a-In-Zn-O (cation ratio In:Zn = 1:1), O atom (bonded to 3 In and 1 Zn at 2.06 to 2.27 Å), defect-free quenched configuration #3 by r²SCAN with semicore states (remark: such values missed their lab check; a learned potential made the glass) => ¹⁷O C_Q -1.91 MHz
amorphous In-Ga-Zn oxide (In:Ga:Zn = 1:3:2), O atom (bonded to 1 In, 1 Ga and 1 Zn at 1.82 to 2.17 Å), defect-free, quenched sample 2 by LAK on r²SCAN geometries (remark: such values missed their lab check; a learned potential made the glass) => ¹⁷O C_Q 4.50 MHz
a-In-Ga-O (cation ratio In:Ga = 1:5), O atom (bonded to 3 Ga at 1.81 to 1.98 Å) (the higher in coupling of 2 such), defect-free quenched configuration #2 by r²SCAN with semicore states (remark: such values missed their lab check; a learned potential made the glass) => ¹⁷O C_Q 3.64 MHz
amorphous In-Ga-Zn oxide (In:Ga:Zn = 3:1:2), O atom (bonded to 2 In and 2 Zn at 1.86 to 2.35 Å), defect-free, quenched sample 3 by r2SCAN (remark: such values missed their lab check; a learned potential made the glass) => ¹⁷O C_Q -3.16 MHz, η_Q 0.65
a-Ga-Zn-O (cation ratio Ga:Zn = 1:1), O atom (bonded to 4 Zn; 3.93 Å from the defect) at an O vacancy holding two H (charge +2; as one H on metal and a hydroxyl; the missing O was bonded to 2 Ga and 1 Zn; nearest metals Ga at 1.7 Å, Ga at 2.1 Å, Zn at 2.2 Å, Zn at 3.3 Å and Zn at 3.5 Å) by HSE06 on r²SCAN geometries (remark: such values missed their lab check; a learned potential made the glass) => ¹⁷O C_Q 1.86 MHz
amorphous 1:2:1 indium-gallium-zinc oxide, O atom (bonded to 1 In, 1 Ga and 1 Zn; 3.32 Å from the defect) at interstitial H (charge +1; as a hydroxyl; nearest metals Ga at 2.3 Å, Zn at 2.4 Å, Ga at 2.5 Å, Zn at 2.7 Å and Ga at 2.9 Å) by LAK on r²SCAN geometries (remark: such values missed their lab check; a learned potential made the glass) => ¹⁷O C_Q 4.19 MHz
a-InGaZnO4 (cooling rate 270 K/ps), O atom (bonded to 3 In; 2.74 Å from the defect) at an O vacancy holding two H (charge 0; as two H on metals; the missing O was bonded to 2 In, 1 Ga and 1 Zn; nearest metals Ga at 1.8 Å, In at 2.2 Å, In at 2.3 Å, Zn at 2.3 Å and In at 3.6 Å) by HSE06 on r²SCAN geometries (remark: such values missed their lab check; a learned potential made the glass) => ¹⁷O C_Q -4.11 MHz
amorphous 2:2:1 indium-gallium-zinc oxide, O atom (bonded to 1 In, 1 Ga and 2 Zn; 3.61 Å from the defect) at interstitial H (charge +1; as a hydroxyl; nearest metals Ga at 2.4 Å, In at 2.5 Å, Ga at 2.5 Å, Zn at 2.6 Å and Ga at 2.9 Å) by r2SCAN (remark: such values missed their lab check; a learned potential made the glass) => ¹⁷O C_Q -1.57 MHz, η_Q 0.68